Computed values

1. trigonal As2CdLaLi (space group P3m1, #156), +1.5% biaxial strain in the (0001) plane, other dimensions held: r2SCAN (remark: doubtful) electron effective mass 0.23 m_e
2. orthorhombic HfLaNO2 (space group Pmma, #51): PBEsol (remark: doubtful: two programs disagree under PBEsol) electron effective mass 0.51 m_e
3. C2H10N2O5 (space group P21212), +2.4% biaxial strain in the (100) plane, other dimensions held: rVV10 electron effective mass 1.80 m_e
4. orthorhombic Mg4SSe2Te (space group Ama2, #40): N12 electron effective mass 0.23 m_e
5. tetragonal Br5ClRb2Ti (space group I4mm, #107): vdW-DF (remark: doubtful) electron effective mass 2.39 m_e
6. trigonal AlB2GaP4 (space group P3m1, #156): TASK electron effective mass 0.38 m_e
7. cubic platinum pernitride (space group Pa-3, #205), -0.8% biaxial strain in the (001) plane: PBEsol (remark: doubtful) electron effective mass 0.56 m_e
8. Cu4Sb4Se3STe4 (space group Pm), -3% biaxial strain in the (001) plane: r2SCAN+D3(BJ) electron effective mass 0.17 m_e
9. C9H5F3MoO3 (space group P1), at 4 GPa: LDA (remark: doubtful) electron effective mass 7.24 m_e
10. monoclinic indium disilicate (space group P2_1/m, #11): r2SCAN electron effective mass 0.35 m_e
11. rhombohedral BiFeO3 (space group R3c), +6.75% shear strain between [1-100] and [0001]: r2SCAN (remark: doubtful) electron effective mass 4.54 m_e
12. monoclinic C7H4I2Se (space group P2_1/m, #11), on the lattice of C7H4Br2Se: r2SCAN+D3(BJ)-ATM (remark: doubtful) electron effective mass 1.58 m_e
13. triclinic H16O4P2Sn6 (space group P-1, #2), +1.5% biaxial strain in the (100) plane, other dimensions held: rVV10 (remark: doubtful: it relaxed to a cell whose proportions differ from the given one's by over 8%) electron effective mass 0.54 m_e
14. rhombohedral Ba2O6SbTl (space group R-3, #148): mTASK electron effective mass 0.33 m_e
15. monoclinic NaO4RbZn3 (space group Cm, #8): r2SCAN electron effective mass 0.29 m_e
16. rhombohedral BrCa4HN2 (space group R-3m, #166): LAK electron effective mass 0.88 m_e
17. trigonal Mg8SSe7 (space group P3m1, #156), -4.5% biaxial strain in the (0001) plane, other dimensions held: vdW-DF-C09 electron effective mass 0.21 m_e
18. tetragonal H5InNa2 (space group P4/mmm, #123): r2SCAN electron effective mass 0.39 m_e
19. tetragonal AgAlCuS4Tl (space group I-4, #82): mBJ electron effective mass 0.25 m_e
20. triclinic FLuO3Se (space group P-1, #2): r2SCAN electron effective mass 1.80 m_e
21. tetragonal As3Be4Cs (space group P4/mmm, #123): HSE06 electron effective mass 0.35 m_e
22. triclinic Br6GaK (space group P1, #1): SCAN (remark: doubtful) electron effective mass 2.11 m_e
23. trigonal Al3As2In3P4 (space group P3m1, #156), +3% biaxial strain in the (0001) plane: r2SCAN electron effective mass 0.11 m_e
24. C2N2Se3 (space group Pnma), at 2 GPa: r2SCAN+D3(BJ) electron effective mass 0.63 m_e